First-principles data

Crystal, Case, Functional, Remark, Result
homonuclear pair of neutral barium atoms in isolation, "most stable electronic state found, E = 0 for the dissociated atoms", scalar-relativistic ωB97M-V, not checked against measurements, interaction energy (0.35 Å apart) 10917.1 eV; interaction energy (0.4 Å apart) 7532.9 eV; interaction energy (0.45 Å apart) 5382.7 eV; interaction energy (0.5 Å apart) 3843.8 eV; interaction energy (0.6 Å apart) 2104.0 eV; interaction energy (0.7 Å apart) 1285.4 eV
an isolated pair of neutral Na and Mg atoms, "lowest electronic state found, relative to the separate atoms", scalar-relativistic ωB97M-V, not checked against measurements, interaction energy (0.8 Å apart) 94.71 eV; interaction energy (0.9 Å apart) 57.94 eV; interaction energy (1 Å apart) 36.58 eV; interaction energy (1.1 Å apart) 24.04 eV; interaction energy (1.2 Å apart) 16.55 eV; interaction energy (1.3 Å apart) 11.94 eV
an isolated pair of neutral Co and Se atoms, "lowest electronic state found, relative to the separate atoms", scalar-relativistic ωB97M-V, not checked against measurements, interaction energy (0.25 Å apart) 9478.7 eV; interaction energy (0.3 Å apart) 6224.6 eV; interaction energy (0.35 Å apart) 4190.3 eV; interaction energy (0.4 Å apart) 2838.1 eV; interaction energy (0.45 Å apart) 1993.7 eV; interaction energy (0.5 Å apart) 1450.0 eV
isolated neutral Si–Zn diatomic system, "most stable electronic state found, E = 0 for the dissociated atoms", scalar-relativistic PBE0, not checked against measurements, interaction energy (1.1 Å apart) 40.07 eV; interaction energy (1.2 Å apart) 26.61 eV; interaction energy (1.3 Å apart) 17.75 eV; interaction energy (1.4 Å apart) 11.69 eV; interaction energy (1.5 Å apart) 7.495 eV; interaction energy (1.6 Å apart) 4.575 eV